Calculated properties

Compound & System & Functional & Remark & Result \\
\hline
aqueous cleavage of the Ge-Cl bond of Ge(OH)3-Cl by H2O2 (keeping its O-O bond) & 3 further explicit waters, etchant at 1 mol/L, associative path & PBE0-D3(BJ)/SMD//B3LYP-D4 & this method missed its lab check; the change with temperature is unreliable & log10 of the Eyring rate per bond in s⁻¹ (80 °C, 1 mol/L of etchant) 4.4 \\
aqueous-phase germanium–oxygen bond cleavage by HCl in germanium modeled as the GeH(GeH$_3$)$_2$–OH cluster & 3 further explicit waters, etchant at 1 mol/L, its parts already together, associative path & r²SCAN-D4/SMD//B3LYP-D4 & this method missed its lab check; the change with temperature is unreliable & log10 of the Eyring rate per bond in s⁻¹ (80 °C, 1 mol/L of preassociated etchant) 8.2 \\
Si(OH)$_3$-H oxidation at the Si-H bond (oxidant: HO$_2$⁻, solvent: water) & 3 further explicit waters, etchant at 1 mol/L, multistep oxidation & ωB97M-V/C-PCM//B3LYP-D4 & this method missed its lab check; the change with temperature is unreliable; probably too high, as this functional overestimates saddles with a long O-O bond & log10 of the Eyring rate per bond in s⁻¹ (80 °C, 1 mol/L of etchant) 3.6 \\
Al–O bond cleavage in the Al silicate cluster model [Al(OH)$_3$-OSi(OH)$_3$]⁻ by OH⁻ in aqueous solution & 3 further explicit waters, etchant at 1 mol/L, hydrolysis & ωB97M-V/C-PCM//B3LYP-D4 & this method missed its lab check; the change with temperature is unreliable; continuum solvation is poor at so high a charge; the metal has fewer neighbors than in many solids, so may react far more easily than its film; the metal may hold too few waters; ωB97M-V's barriers on metals are below measured ones; forms with a further bridge, which can be much lower, were left out & log10 of the Eyring rate per bond in s⁻¹ (80 °C, 1 mol/L of etchant) 4.9 \\